{"formula": "MnPtZn₂", "sg": "Pmmn", "xc": "r²SCAN+DMFT at 600 K with a fixed double counting", "resistivity's change with a tenth of the assumed scattering rate [%]": 3, "paramagnet's power factor at 600 K by DMFT [μW/(cm K²)]": 1.1, "electrons' thermal conductivity at 600 K by DMFT [W/(m K)]": 9.8}
{"formula": "LaCoSiN", "sg": "P4/nmm", "xc": "r2SCAN", "volume [Å³/atom]": 15}
{"formula": "beryllium telluride (BeTe)", "sg": "F4̄3m", "case": "temperature: 300", "xc": "r2SCAN", "lattice thermal conductivity along c at 300 K by the Boltzmann equation in r2SCAN [W/(m K)]": 77.82, "rise in the lattice thermal conductivity in r2SCAN at 300 K with one isotope of each element [%]": 97.94}
{"formula": "bismuth diselenide (BiSe₂)", "sg": "C2/m", "xc": "optB86b-vdW", "computed least direct gap [eV]": 0.64}